[r2SCAN] orthorhombic MoPt2GeSi2 (Pmc21): electric field gradient V_zz at Mo = -2.92 ×10²¹ V/m², EFG asymmetry parameter η at the Mo site = 0.75, Mo NQCC (absolute value) = 1.55 MHz, highest zero-field quadrupole resonance frequency of the Mo nuclei = 0.428 MHz, electric field gradient V_zz at Ge = 9.02 ×10²¹ V/m², EFG asymmetry parameter η at the Ge site = 0.62
[r2SCAN] orthorhombic Ba4AgZn3 (Pmm2): electric field gradient V_zz at Ag = -6.09 ×10²¹ V/m², EFG asymmetry parameter η at the Ag site = 0.38
[r2SCAN] tetragonal Ti2Ge (I4/mmm): electric field gradient V_zz at Ge = -2.52 ×10²¹ V/m², EFG asymmetry parameter η at the Ge site = 0.13, Ge NQCC (absolute value) = 11.9 MHz, highest zero-field quadrupole resonance frequency of the Ge nuclei = 1.98 MHz
[r2SCAN+rVV10] rhombohedral Cs5K3I8 (R-3m): electric field gradient V_zz at K = 0.30 ×10²¹ V/m², EFG asymmetry parameter η at the K site = 0.94, K NQCC (absolute value) = 0.444 MHz, highest zero-field quadrupole resonance frequency of the K nuclei = 0.252 MHz
[r2SCAN] LaIrSiN (P4/nmm): electric field gradient V_zz at La = -16.0 ×10²¹ V/m², EFG asymmetry parameter η at the La site = 0.00, La NQCC (absolute value) = 79.9 MHz, highest zero-field quadrupole resonance frequency of the La nuclei = 17.1 MHz, electric field gradient V_zz at Si = -1.75 ×10²¹ V/m², EFG asymmetry parameter η at the Si site = 0.00
[r2SCAN] tetragonal ZnInAlS4 (I-4): electric field gradient V_zz at Zn = -0.062 ×10²¹ V/m², EFG asymmetry parameter η at the Zn site = 0.00, Zn NQCC (absolute value) = 0.182 MHz, highest zero-field quadrupole resonance frequency of the Zn nuclei = 0.054 MHz, electric field gradient V_zz at In = 1.50 ×10²¹ V/m², EFG asymmetry parameter η at the In site = 0.00
[r2SCAN+rVV10] Y5SiSe5 (C2/m): electric field gradient V_zz at Si = 0.88 ×10²¹ V/m², EFG asymmetry parameter η at the Si site = 0.34
[r2SCAN] orthorhombic CsCuHgF6 (Imma): electric field gradient V_zz at Cs = -2.60 ×10²¹ V/m², EFG asymmetry parameter η at the Cs site = 1, Cs NQCC (absolute value) = 0.216 MHz, highest zero-field quadrupole resonance frequency of the Cs nuclei = 0.041 MHz, electric field gradient V_zz at Cu = 5.78 ×10²¹ V/m², EFG asymmetry parameter η at the Cu site = 0.01
[r2SCAN] orthorhombic VPd3Pt (Cmcm): electric field gradient V_zz at V = 0.82 ×10²¹ V/m², EFG asymmetry parameter η at the V site = 0.70, V NQCC (absolute value) = 1.03 MHz, highest zero-field quadrupole resonance frequency of the V nuclei = 0.210 MHz
[r2SCAN+rVV10] triclinic CsTlSiS3 (P-1): electric field gradient V_zz at Si = 2.77 ×10²¹ V/m², EFG asymmetry parameter η at the Si site = 0.91
[r2SCAN+rVV10] monoclinic TlCaTaS4 (P21/m): electric field gradient V_zz at Tl = -5.02 ×10²¹ V/m², EFG asymmetry parameter η at the Tl site = 0.14, electric field gradient V_zz at Ca = 2.02 ×10²¹ V/m², EFG asymmetry parameter η at the Ca site = 0.36, Ca NQCC (absolute value) = 1.99 MHz, highest zero-field quadrupole resonance frequency of the Ca nuclei = 0.421 MHz
[r2SCAN+rVV10] tetragonal BaSn2Te4 (I422): electric field gradient V_zz at Ba = 1.70 ×10²¹ V/m², EFG asymmetry parameter η at the Ba site = 0.00, Ba NQCC (absolute value) = 9.69 MHz, highest zero-field quadrupole resonance frequency of the Ba nuclei = 4.85 MHz, electric field gradient V_zz at Sn = -3.10 ×10²¹ V/m², EFG asymmetry parameter η at the Sn site = 0.33
[r2SCAN] trigonal YMgAu2Al2 (P-3m1): electric field gradient V_zz at Y = -2.82 ×10²¹ V/m², EFG asymmetry parameter η at the Y site = 0.00, electric field gradient V_zz at Mg = -0.05 ×10²¹ V/m², EFG asymmetry parameter η at the Mg site = 0.00, Mg NQCC (absolute value) = 0.224 MHz, highest zero-field quadrupole resonance frequency of the Mg nuclei = 0.067 MHz
[r2SCAN] tetragonal Rb4NaCu3F12 (I4/mmm): electric field gradient V_zz at Rb = 1.32 ×10²¹ V/m², EFG asymmetry parameter η at the Rb site = 0.64, Rb NQCC (absolute value) = 4.27 MHz, highest zero-field quadrupole resonance frequency of the Rb nuclei = 2.27 MHz, electric field gradient V_zz at Na = -0.72 ×10²¹ V/m², EFG asymmetry parameter η at the Na site = 0.00
[r2SCAN] BaAg2Sn2 (I4/mmm): electric field gradient V_zz at Ba = 2.09 ×10²¹ V/m², EFG asymmetry parameter η at the Ba site = 0.00, Ba NQCC (absolute value) = 11.9 MHz, highest zero-field quadrupole resonance frequency of the Ba nuclei = 5.97 MHz, electric field gradient V_zz at Ag = -0.95 ×10²¹ V/m², EFG asymmetry parameter η at the Ag site = 0.00
[r2SCAN] monoclinic Y8PdCu2 (C2/m): electric field gradient V_zz at Pd = 3.16 ×10²¹ V/m², EFG asymmetry parameter η at the Pd site = 0.20, Pd NQCC (absolute value) = 50.5 MHz, highest zero-field quadrupole resonance frequency of the Pd nuclei = 15.0 MHz, electric field gradient V_zz at Cu = -4.48 ×10²¹ V/m², EFG asymmetry parameter η at the Cu site = 0.86